Simulation summary

α-cristobalite SiO2(101) with 4.9 Si-H per nm², reaction SiMe3(NMe2) → SiMe3* + NMe2* (opening one of the surface's Si-O bonds; SiMe3(NMe2) = (dimethylamino)trimethylsilane), 1.63 nm² cell / HSE06-D3(BJ)//r²SCAN+rVV10 (remark: r2SCAN+rVV10 missed its lab check on barriers) / energy barrier with respect to the adsorbed state: 1.82 eV / transition-state energy relative to the separated reactants: 1.30 eV
the fcc Cu(111) / 12 S atoms per nm² / fcc Cu(111) junction, listed from the bottom up, close-packed rows parallel, the two leads aligned / DFT (PBEsol) (remark: the same calculation in r2SCAN missed its lab check; an idealized interface; the parted faces rebuild) / W<sub>sep</sub> at the weakest cut: 0.71 J m⁻²
t-Hf<sub>0.5</sub>Zr<sub>0.5</sub>O<sub>2</sub>:Sc (P42/nmc) with 6.25% Sc on the cation sublattice and 1.56% charge-compensating V_O on the O sublattice, lattice-matched to the polar phase's (001) plane under -2% biaxial strain, own minimum-energy orientation, cation disorder from a single Hf<sub>15</sub>Zr<sub>15</sub>Sc<sub>2</sub>O<sub>63</sub> SQS / r²SCAN+rVV10 / density ρ: 8.252 g cm⁻³ / effective polar optical phonon frequency: 225 cm-1
IGZO in P2/m, No. 10, Al<sub>Zn</sub>–N<sub>O</sub> center, Ga and Zn ordered in rows, charge +1, spin 1/2, on the O site with 2 Ga and 2 Zn at a mean 2.03 Å, about Cs symmetry, nucleus: Ga with 4 O at 1.87 to 2.17 Å and 1 N at 1.96 Å, 1.96 Å from the atom with the most spin, mean of 2 alike / hybrid DFT (HSE06) (remark: the isotropic part lacks core polarization) / A<sub>iso</sub>(⁶⁹Ga): -110 MHz / ⁶⁹Ga anisotropic hyperfine parameter b (A∥ = a + 2b): -1.52 MHz
gaseous IrO2Cl, name: chlorodioxoiridium / ωB97M-V//ωB97X-D3(BJ) / E(triplet) − E(singlet): 0.57 eV
gas-phase dissociative electron attachment e⁻ + FeCpEt(CO) → FeCpEt⁻ + CO / r²SCAN-D4//ωB97X-D3(BJ) (remark: not checked against measurements; a ground state's spin is unsure) / thermochemical reaction threshold ΔE(0 K): 1.07 eV
SiMe3(NMe2) adsorbed on Si(110), with one H on each top Si atom, molecularly adsorbed at 0.80 per nm² / RPBE-D3//r²SCAN+rVV10 (remark: not checked against measurements) / adsorption energy, defined as E(adsorbate/surface) − E(surface) − E(free adsorbate): -0.43 eV
(100) face of Cu<sub>2</sub>O with 5.6 bridging OH groups per square nanometer, as a model of natively oxidized copper, against methylated amorphous SiO<sub>2</sub> with 2.8 Si-CH<sub>3</sub> and 1.4 OH groups per square nanometer, as a model of SiOCH, initial uptake of bis(ethylcyclopentadienyl)ruthenium after the inhibitor acetylacetone (enol) (100 Pa; a layer with a one-molecule gap in each cell wherever it stays), under 10 Pa of precursor / transition-state theory on r²SCAN+rVV10 (no better than guessing on published processes) (remark: this method missed its lab check on sticking probabilities; first steps on ideal surfaces, not a film's selectivity; one patch of a glass that a learned potential made; the limits are for a further step that takes 1 s or no time; the slab may have a lower form; this approach missed its lab check on selectivity; uptake on SiOCH may be too high; uptake on oxidised Cu may be too low) / lower limit of log10 of the uptake rate on oxidised Cu over that on SiOCH at 150 °C: 6.7 / log10 of the oxidized-Cu/SiOCH uptake rate ratio, upper limit, at 150 °C: 10.7